{"compound": "ZrNbSe4", "space_group": "P2/m", "system": "+3% uniaxial strain along [001], other dimensions held", "method": "HSE06 hybrid DFT", "density of states within about 0.2 eV of the Fermi level [states/eV per atom]": 0.301}